Al₆As₅Sb (Pmm2), neutral Al vacancy (site 2 of 4), periodic cell with 48 atoms
functional: r2SCAN+rVV10
calculated largest E_g near the Fermi energy: 1.205 eV
calculated energy gap between occupied and unoccupied states: 0.000 eV

AgCl (P42/mnm), (100) surface, 14.1 Å film
functional: HSE06 hybrid DFT
electron affinity (EA): 4.38 eV
expt.: AgCl (Fm-3m): electron affinity = 3 eV

RhIrNb₂ (P4/mmm), neutral Nb on the Ir site, periodic cell with 32 atoms
functional: DFT (PBEsol)
density of states within about 0.4 eV of the Fermi energy: 0.785 states/eV per atom

VW₃S₇Se (P3m1), Sb substitutional on Se, 1 of 4 replaced
functional: r2SCAN+D3(BJ)
cell length a: 3.185 angstrom
unit cell dimension c: 24.89 angstrom
average distance from the dopant site to its 3 nearest neighbors: 2.783 angstrom
per-atom volume change ΔV/V_0: 0.617 %

Mo₂NbTaP₄ (P3m1), neutral Nb interstitial, relative to the pure elements, supercell of 48 atoms
functional: HSE06 hybrid DFT
remark: doubtful: it includes the strain energy of another functional's geometry
E_f: 5.96 eV

MgVN2 (R-3m), (11-20) surface, 5.8 Å film
functional: HSE06 hybrid DFT
remark: doubtful: it includes the strain energy of another functional's geometry
γ_surf: 2.00 J/m2

InAlSeS (Cm)
functional: WC
calculated band gap: 0.00 eV

InSc₂Y₃N₆ (C2/m), La substitutional on Y (site 1 of 2), 1 of 9 replaced
functional: SevenNet-l3i5+D3(BJ) (machine-learned potential)
substitutional energy: 1.39 eV

osbornite (TiN), Cr substitutional on Ti, 1 of 16 replaced
functional: r2SCAN meta-GGA
density of states within about 0.4 eV of the Fermi energy: 0.399 states/eV per atom
spin polarisation in the vicinity of the Fermi level: 2.41 %
largest on-site spin moment: 2.349 μB

Al₃InAs₂Sb₂ (P3m1)
functional: HSE06 hybrid DFT
cell length a: 4.241 angstrom
unit cell dimension c: 14.04 angstrom
volumetric mass density: 4.472 g cm⁻³
avg. NN distance r_NN: 2.577 angstrom
separation of the closest pair of atoms: 2.480 angstrom

Fe₄ScSi₂ (P4₂/mnm), (001) facet, thickness t = 7.4 Å
functional: r2SCAN meta-GGA
remark: doubtful
electron work function: 4.64 eV

TaNb3P4 (Cm), neutral Ta-on-Nb antisite (site 2 of 3), 24-atom cell, from the pure elements
functional: r2SCAN meta-GGA
E_f: 0.18 eV

Bi₄Pt₂Rh, (001) slab, around 12 Å in thickness, indices relative to the ordered structure's axes
functional: DFT-LDA
density of states within about 0.2 eV of the Fermi energy: 0.591 states/eV per atom

CoRh (P4/mmm)
functional: HISS
calculated band gap: 0.00 eV

RhFeSrAs₂ (I-4m2), (100) facet, thickness t = 6.0 Å
functional: DFT (PBEsol)
γ_surf: 1.31 J/m2

Ir₃Co₅Ti₄ (Pm)
functional: r2SCAN meta-GGA
density of states within about 0.4 eV of the Fermi energy: 0.864 states/eV per atom